Computed values

With PET-OMat-S (machine-learned potential), we obtain for Cu replacing Pt (Cu_Pt) (4-fold site) in orthorhombic Ca₂TiPt₃Si₄ in No. 21 (1/9 substitution) a substitution energy of 1.7 eV.
With MACE-MPA-0 (machine-learned potential), we obtain for P replacing O (P_O) in hexagonal RuO₃ in No. 182 (1/18 substitution) a substitution energy of -3.7 eV.
With rev-vdW-DF2, we obtain for Te replacing S (Te_S) in trigonal Pd₂AgS₃ in No. 164 (1/18 substitution) (remark: doubtful: it includes the strain energy of another functional's geometry) a substitution energy of 0.4 eV.
Calculations on a Re-for-Sn substitution in stannite-type SnZnCu2S4 (1 of 5 replaced) with mBEEF (remark: doubtful: it includes the strain energy of another functional's geometry) yield a substitution energy of 2.1 eV.
With r2SCAN, we obtain for Sb replacing Pb (Sb_Pb) in hexagonal Hf₅CuPb₃ in No. 193 (1/12 substitution) a substitution energy of -1.1 eV.
With r2SCAN+rVV10, we obtain for B substituting for Si in InSiTe3 in P-31m (1 in 6) (remark: doubtful) a substitution energy of 1.0 eV.
Calculations on Pd replacing Mg (Pd_Mg) in orthorhombic Mg₂PN₃ in No. 36 (1/12 substitution) with r2SCAN+rVV10 yield a substitution energy of 4.5 eV.
Calculations on Zr replacing Nb (Zr_Nb) (14-fold site) in trigonal Ta₂Nb₂W₇Mo in No. 156 (1/6 substitution) with r2SCAN yield a substitution energy of 0.7 eV.
Calculations on Sn replacing Sb (Sn_Sb) (10-fold site) in orthorhombic RbKAuSb in No. 38 (1/8 substitution) with MACE-MPA-0 (machine-learned potential) yield a substitution energy of 1.0 eV.
Calculations on Lu replacing Ca (Lu_Ca) in monoclinic CaWO₄ in No. 15 (1/4 substitution) with PBEsol (remark: doubtful: it relaxed to a cell whose proportions differ from the given one's by over 8%) yield a substitution energy of 0.5 eV.
With r2SCAN+rVV10, we obtain for Cu replacing In (Cu_In) in spinel CdIn₂O₄ in No. 227 (1/8 substitution) a substitution energy of 3.6 eV.
Calculations on Al replacing Ge (Al_Ge) in orthorhombic Zr₅SnGe₂ in No. 69 (1/8 substitution) with HSE06 yield a substitution energy of 1.1 eV.
Calculations on Mn replacing Mo (Mn_Mo) (site 1 of 2) in monoclinic Ta₄NbMo₂C₇ in No. 8 (1/6 substitution) with MACE-MPA-0 (machine-learned potential) yield a substitution energy of 0.7 eV.
Calculations on vanadium replacing Cd (site 1 of 3) in trigonal Mg₃Cd₃Se₂Te₄ in No. 156 (1/9 substitution) with PBEsol yield a substitution energy of 1.4 eV.
Calculations on Si replacing As (Si_As) (site 1 of 5) in monoclinic In₇AlAs₅Sb₃ in No. 6 (1/10 substitution) with r2SCAN yield a substitution energy of 1.6 eV.
Calculations on Pb replacing Ga (Pb_Ga) in tetragonal Pd₇GaAs₂ in No. 139 (1/5 substitution) with SevenNet-0 (machine-learned potential) yield a substitution energy of 0.9 eV.
With r2SCAN, we obtain for Pb replacing Mg (Pb_Mg) in rhombohedral BaMgCu₂ in No. 166 (1/8 substitution) a substitution energy of -0.4 eV.
Calculations on Mn replacing Co (Mn_Co) (site 1 of 2) in cubic MgCo in No. 227 (1/12 substitution) with r2SCAN (remark: doubtful) yield a substitution energy of -0.1 eV.
Calculations on In replacing Sn (In_Sn) in hexagonal Ti₃Sn (1/6 substitution) with HSE06 yield a substitution energy of 0.6 eV.
Calculations on Sn replacing Ge (Sn_Ge) in monoclinic Sr₂GeO₄ in No. 14 (1/4 substitution) with AM05 (remark: doubtful: it includes the strain energy of another functional's geometry) yield a substitution energy of 1.8 eV.
With r2SCAN+rVV10, we obtain for Ru replacing Fe (Ru_Fe) in cubic FePd₇ in No. 225 (1/4 substitution) (remark: doubtful: it includes the strain energy of another functional's geometry) a substitution energy of 1.3 eV.
With r2SCAN+D3(BJ), we obtain for Se replacing N (Se_N) in monoclinic AgNCO in No. 11 (1/12 substitution) a substitution energy of 2.9 eV.
With SevenNet-l3i5+D3(BJ) (machine-learned potential), we obtain for C replacing N (C_N) (next to 3 Ga and 3 In) in trigonal Sc₃In₂GaN₆ in No. 164 (1/18 substitution) a substitution energy of 2.3 eV.
Calculations on Sn replacing Sb (Sn_Sb) (site 3 of 5) in trigonal In₂Ga₄AsSb₅ in No. 156 (1/15 substitution) with PET-OMat-S (machine-learned potential) yield a substitution energy of 0.6 eV.
Calculations on Se replacing Te (Se_Te) in tetragonal LaBiTe in No. 129 (1/8 substitution) with LDA yield a substitution energy of -0.4 eV.
Calculations on Si replacing Ga (Si_Ga) (site 1 of 3) in trigonal Sc₂In₃Ga₃N₈ in No. 156 (1/12 substitution) with r2SCAN (remark: doubtful) yield a substitution energy of -0.3 eV.
With HSE06, we obtain for Na replacing Ba (Na_Ba) (site 1 of 2) in rhombohedral KBa₂TlI₆ in No. 146 (1/8 substitution) a substitution energy of 4.1 eV.
With PET-MAD-S 1.6 (machine-learned potential), we obtain for Pb replacing As (Pb_As) (site 2 of 2) in monoclinic TaNb₃As₂P₂ in No. 5 (1/8 substitution) a substitution energy of 3.2 eV.
With r2SCAN+D3(BJ), we obtain for Zn substituting for Ag in AgSe2O5 in P-1 (1 in 4) a substitution energy of -2.6 eV.
Calculations on Pt replacing Cu (Pt_Cu) (6-fold site) in cubic LaCu₇O₁₂ in No. 204 (1/14 substitution) with optB88-vdW (remark: doubtful: it includes the strain energy of another functional's geometry) yield a substitution energy of -0.5 eV.
Calculations on Ni replacing Si (Ni_Si) (next to 2 Si and 6 Zr) in monoclinic ZrSi₂ in No. 15 (1/20 substitution) with r2SCAN+rVV10 yield a substitution energy of 0.3 eV.
Calculations on Sb replacing Ge (Sb_Ge) (site 1 of 2) in trigonal Si₃CGe₂ in No. 156 (1/8 substitution) with PBEsol yield a substitution energy of 1.1 eV.